First-principles data

Within PET-OMat-S (machine-learned potential), In2AsP (#8) is found to have an enthalpy of mixing ΔH_mix from the P63mc end members InP and InAs of 7.108 meV/atom.